DFT results

[DFT (r2SCAN)] NbMo3Co3 (space group #187): density of states within about 0.4 eV of the Fermi level = 0.980 states/eV per atom, shear modulus (Hill average) = 134.1 GPa, Young's modulus (Hill average) = 344.9 GPa, energy of mixing from Mo4Co3 and Nb4Co3 in the P6/mmm structure = -32.02 meV/atom, Poisson's ratio (Hill average) = 0.286, longitudinal speed of sound in a polycrystal = 6.740 km/s
[DFT (PBEsol)] ordered NbAs0.25P0.75 (space group #8), Ge incorporated on the As sublattice (site 2 of 2), 1 out of 4: density of states within about 0.4 eV of the Fermi level = 0.372 states/eV per atom
[MS-PBEl] americium antimonide (space group #166), Pb incorporated on the Sb sublattice, 1 out of 14: density of states within about 0.4 eV of the Fermi level = 2.370 states/eV per atom, net spin moment of the cell = 0.000 μB, largest spin moment on one atom = 6.513 μB
[rMS-RPBEl] Ba2AgZn3Sb4 (space group #21), Au incorporated on the Zn sublattice (4-fold site), 1 out of 9: density of states within about 0.4 eV of the Fermi level = 0.232 states/eV per atom
[DFT (PBEsol)] CmPt2 (space group #227), neutral missing Pt atom, 24-atom simulation cell (remark: doubtful): density of states within about 0.4 eV of the Fermi level = 0.650 states/eV per atom, spin polarisation near the Fermi level = -18.66 %
[hybrid DFT (HSE06)] Ti2V2Cr (space group #69): density of states within about 0.4 eV of the Fermi level = 0.880 states/eV per atom
[HISS] Mg2Pt6B (space group #225), Cd incorporated on the Mg sublattice, 1 out of 8: density of states within about 0.4 eV of the Fermi level = 0.343 states/eV per atom
[DFT (r2SCAN)] CaAgZnSi2 (space group #119), Mg incorporated on the Ag sublattice, 1 out of 5: density of states within about 0.4 eV of the Fermi level = 0.174 states/eV per atom
[DFT (r2SCAN)] Zr2IrPt3Si4 (space group #115), neutral Pt-on-Ir antisite defect, 40-atom simulation cell: density of states within about 0.4 eV of the Fermi level = 0.238 states/eV per atom
[optPBE-vdW] NbNi2Sn (space group Fm-3m), In substituting for Sn, 1 in 8: density of states within about 0.4 eV of the Fermi level = 0.663 states/eV per atom
[HSEsol] Y3Ir2RhZn3 (space group #189), Pd incorporated on the Ir sublattice, 25% Pd doping: density of states within about 0.4 eV of the Fermi level = 0.425 states/eV per atom
[DFT (r2SCAN)] divanadium phosphide (space group #62): density of states within about 0.4 eV of the Fermi level = 0.749 states/eV per atom
[TM] RhPt2 (space group #139), neutral missing Rh atom, 27-atom simulation cell: density of states within about 0.4 eV of the Fermi level = 1.484 states/eV per atom
[OFR2] VCoAs (space group #62): density of states within about 0.4 eV of the Fermi level = 0.731 states/eV per atom, spin polarisation near the Fermi level = 23.96 %, largest spin moment on one atom = 0.863 μB
[r2SCAN+D3(BJ)] orthorhombic lanthanum titanium trioxide (space group #62), Cd incorporated on the La sublattice, 12.5% Cd doping: density of states within about 0.4 eV of the Fermi level = 0.397 states/eV per atom
[DFT (PBEsol)] CaLaAgSi3 (space group #69), neutral native Si interstitial, 24-atom simulation cell: density of states within about 0.4 eV of the Fermi level = 0.388 states/eV per atom
[DFT (PBEsol)] PtAlO4 (space group #109), F incorporated on the O sublattice (next to 2 Al and 1 Pt), 1 out of 16: density of states within about 0.4 eV of the Fermi level = 0.409 states/eV per atom
[r2SCAN+rVV10] HfCrSi (space group Pnma): density of states within about 0.4 eV of the Fermi level = 0.566 states/eV per atom
[AM05] Ba2V5O9 (space group P4/mmm), S substituting for O (site 4 of 4), 1 in 18: density of states within about 0.4 eV of the Fermi level = 0.425 states/eV per atom
[hybrid DFT (HSE06)] Sc8As3Te4S (space group #166), neutral As-on-Sc antisite defect (next to 2 As, 1 S and 3 Te), 32-atom simulation cell: density of states within about 0.4 eV of the Fermi level = 0.337 states/eV per atom
[hybrid DFT (HSE06)] EuPO4 (space group P21/c), neutral O vacancy (site 4 of 4), 24-atom cell (remark: doubtful: the run may have ended in a false, metastable or unconverged electronic or spin state): density of states within about 0.4 eV of the Fermi level = 0.231 states/eV per atom, largest spin moment on one atom = 6.261 μB
[HISS] Y4ZnSe3 (space group #139), P incorporated on the Se sublattice (site 1 of 2), 1 out of 12: density of states within about 0.4 eV of the Fermi level = 0.391 states/eV per atom
[HISS] MoCo2Al (space group #225): density of states within about 0.4 eV of the Fermi level = 0.343 states/eV per atom, spin polarisation near the Fermi level = 73.45 %, largest spin moment on one atom = 1.553 μB
[TM] Pt3CuAl8 (space group #12): density of states within about 0.4 eV of the Fermi level = 0.371 states/eV per atom
[GFN1-xTB (tight binding)] anti-CdI2-type Ti2O (space group P-3m1): density of states within about 0.4 eV of the Fermi level = 2.717 states/eV per atom
[DFT (r2SCAN)] LaCr2P2 (space group #139): density of states within about 0.4 eV of the Fermi level = 0.818 states/eV per atom, spin polarisation near the Fermi level = 16.87 %, largest spin moment on one atom = 1.873 μB
[DFT (PBEsol)] ScAu2Zn (space group Fm-3m), Y substituting for Sc, 1 in 8: density of states within about 0.4 eV of the Fermi level = 0.465 states/eV per atom
[r2SCAN+SOC] ordered HfSe1.4Te0.6 (space group #156), neutral missing Te atom (site 1 of 3), 45-atom simulation cell: density of states within about 0.4 eV of the Fermi level = 0.292 states/eV per atom
[DFT (PBEsol)] Hf2PdH2 (space group #139), neutral missing Pd atom, 25-atom simulation cell: density of states within about 0.4 eV of the Fermi level = 0.561 states/eV per atom
[r2SCAN+rVV10] Y3PdZn3Ge2 (space group #157), neutral missing Y atom, 54-atom simulation cell: density of states within about 0.4 eV of the Fermi level = 0.384 states/eV per atom
[DFT (r2SCAN)] T′-phase lanthanum cuprate, K incorporated on the La sublattice, 1 out of 10: density of states within about 0.4 eV of the Fermi level = 0.668 states/eV per atom
[DFT (r2SCAN)] TaW4MoN6 (space group #156), neutral missing W atom (site 4 of 4), 48-atom simulation cell: density of states within about 0.4 eV of the Fermi level = 0.545 states/eV per atom